We ran DD-PBE0 on HSE06 geometries on the (La$_{Zr}$–Vac$_{O}$) defect complex in zircon (ZrSiO$_4$) (charge 0, spin 1/2, about Cs symmetry, nucleus: Zr with 8 O at 2.10 to 2.28 Å, 3.64 Å from the atom with the most spin) (remark: this charge is never the stable one; the isotropic part lacks core polarization) and found that its anisotropic component (A∥ − A$_{iso}$)/2 of the ⁹¹Zr hyperfine tensor is -2.32 MHz.

When Sr on Hf's site next to W on Hf's site in HfZrO4 (Pc) (polar orthorhombic phase, Hf and Zr in alternate (001) planes, charge +1, spin 1/2, about C1 symmetry, nucleus: Zr with 7 O at 2.03 to 2.29 Å, 4.02 Å from the atom with the most spin) is calculated with DFT-HSE06 (remark: this charge is never the stable one; the isotropic part lacks core polarization), the anisotropic component (A∥ − A$_{iso}$)/2 of the ⁹¹Zr hyperfine tensor is -5.05 MHz.

When the (C$_{O}$–Cl$_{O}$) defect complex in baddeleyite (zirconium oxide) (charge -2, spin 1/2, on the O site with 4 Zr at a mean 2.21 Å and the O site with 3 Zr at a mean 2.09 Å, about C1 symmetry, nucleus: Zr with 7 O at 2.06 to 2.28 Å, 3.11 Å from the atom with the most spin) is calculated with DD-PBE0 on HSE06 geometries (remark: hardly checked against measurements for such a metal; the orbital term is left out, and may be large; the isotropic part lacks core polarization), the anisotropic component (A∥ − A$_{iso}$)/2 of the ⁹¹Zr hyperfine tensor is -7.24 MHz.

When Zr$_{Al}$ in wurtzite aluminum nitride (charge -1, spin 1, about C3v symmetry, nucleus: Zr with 5 N at 2.14 to 2.66 Å, part of the defect and with the most spin) is calculated with DD-PBE0 on HSE06 geometries (remark: hardly checked against measurements for such a metal; the orbital term is left out, and may be large; the isotropic part lacks core polarization), the anisotropic component (A∥ − A$_{iso}$)/2 of the ⁹¹Zr hyperfine tensor is -6.68 MHz.

We ran r2SCAN on HSE06 geometries on the (F$_{O}$–Zr$_{La}$) defect complex in hexagonal lanthanum(III) oxide (P$\bar{3}$m1, No. 164) (charge +1, spin 1/2, on the O site with 6 La at a mean 2.73 Å, about C1 symmetry, nucleus: Zr with 5 O at 2.06 to 2.16 Å, part of the defect and with the most spin) (remark: hardly checked against measurements for such a metal; the orbital term is left out, and may be large; the isotropic part lacks core polarization; in a test radical the isotropic part was over 25% off the all-electron value) and found that its anisotropic component (A∥ − A$_{iso}$)/2 of the ⁹¹Zr hyperfine tensor is -6.09 MHz.